{"formula": "a polycrystalline C11b MoSi2 interconnect line with a 2 nm nonconducting liner", "case": "trench twice as deep as wide, 295 K, diffuse walls, grains as long as the conductor is wide", "xc": "PBEsol + a Boltzmann-Landauer line model", "remark": "not checked against measurements; some of the line model's inputs missed their lab checks; the grain boundaries' resistance may depend on the cell; the grain boundaries' resistance may not be converged", "normalized line resistance R/L for a 10 nm trench width [Ω/μm]": 45000, "normalized line resistance R/L for a 15 nm trench width [Ω/μm]": 8900, "normalized line resistance R/L for a 20 nm trench width [Ω/μm]": 3190, "normalized line resistance R/L for a 50 nm trench width [Ω/μm]": 172}
{"formula": "a free-standing (110) film of 8 cation layers cut from tetragonal (P42/nmc) Hf0.5Zr0.5O2", "case": "indexed on a 3.6 × 3.6 × 5.2 Å cell, Hf and Zr in alternate planes, in-plane lattice relaxed, with areas as cut, bare", "xc": "r²SCAN+rVV10", "remark": "not checked against measurements", "lower principal in-plane strain from the bulk's lattice (positive if tensile) [%]": -2.07, "higher principal in-plane strain from the bulk's lattice (positive if tensile) [%]": -0.53, "energy gained by relaxing the in-plane lattice [meV per cation]": 13.7}
{"formula": "a-InGaZnO4 at a low density of 5.53 g/cm³", "case": "O atom (neighbours Ga at 1.83 Å (which has 4 O), Zn at 1.96 Å (4 O), In at 2.06 Å (5 O)), no defects, quench #4", "xc": "r²SCAN", "remark": "not checked against measurements; a learned potential made the glass", "initial-state O 1s binding energy relative to the average for oxygen in the defect-free film [eV]": -0.26}
{"formula": "breaking of the silicon-silicon bond in SiH2(OH)-SiF3 (a molecular model of silicon) by the F⁻ ion in water", "case": "extra explicit waters: 3, etchant: 1 M, mechanism: associative", "xc": "PBE0-D3(BJ)/SMD//B3LYP-D4", "remark": "this method missed its lab check", "Gibbs free energy barrier at 25 °C (largest rise from the reactants or any preceding minimum) [kJ/mol]": 36.2, "log10 of the pseudo-first-order Eyring rate constant per bond in s⁻¹ at 25 °C and 1 mol/L etchant": 6.4}
{"formula": "(0001) face of ruthenium with 25% of its hcp hollows filled by oxygen in a 2×2 superstructure", "case": "C atom (in C9H9O3Ru; bonded to 2 H, C and Ru; C-C 1.43 Å, C-Ru 2.23 Å) of the adsorbed product of the step Ru(dmbd)(CO)3 → C9H9O3Ru* + H* (Ru(dmbd)(CO)3 dissociates at a C-H bond of one of the diene's methyls; dmbd = 2,3-dimethylbutadiene), adsorption density 0.99 nm⁻²", "xc": "r²SCAN ΔSCF on r²SCAN+rVV10 geometries", "remark": "not checked against measurements; the product may have lower forms", "core-level C 1s binding-energy shift (relative to C bonded to 2 H, C and Ru in gaseous Ru(dmbd)(CO)3, after adding the adsorbate-free surface's work function) [eV]": -1.26, "initial-state part of the C 1s shift (relative to C bonded to 2 H, C and Ru in gaseous Ru(dmbd)(CO)3, after adding the adsorbate-free surface's work function) [eV]": 1.00, "final-state (screening) part of the C 1s shift (relative to C bonded to 2 H, C and Ru in gaseous Ru(dmbd)(CO)3, after adding the adsorbate-free surface's work function) [eV]": -2.26}
{"formula": "non-crystalline Si3N4 with 4.3 surface NH2 and 4.3 surface NH per square nanometer", "case": "dicarbonyl(methylcyclopentadienyl)(nitrosyl)molybdenum adsorbed on a full inhibitor layer of acetic acid (bound by AcOH + NH2* → C2H3O2* + NH3; 4.3 per nm²), less one molecule per cell,, supercell area 1.16 nm², p_gas = 10 Pa", "xc": "transition-state theory on HSE06-D3(BJ)//r²SCAN+rVV10", "remark": "not checked against measurements; one patch of a glass that a learned potential made; the slab has a lower form; with estimated vibrations", "log10 θ_mol,eq (fractional, non-reactive) at 250 °C": -6.2}
{"formula": "gas-phase dissociation Mo(vinyl)F5 → Mo(vinyl)F4 + F", "xc": "PBE0-D3(BJ)//ωB97X-D3(BJ)", "remark": "not checked against measurements", "ΔE_diss(0 K) [eV]": 3.02}
{"formula": "α-cristobalite-type SiO2(101) with 4.9 CH3/nm² attached to surface silicon atoms", "case": "N atom (in F2N; bonded to 2 F, and to C of the surface) of reacted NF3 (split into CH3F2N (with CH3 from the slab, with no bond to the surface) and F (on Si)), adsorption density 0.61 nm⁻²", "xc": "PBEsol ΔSCF on r²SCAN+rVV10 geometries", "remark": "its lab check passed, but had no case like this; other products may be lower; less sure, as electrons probably drifted into a level that the hole pulls down", "N 1s binding energy (referenced to the vacuum level of the adsorbate-free surface, calibrated to one measured line) [eV]": 409.21}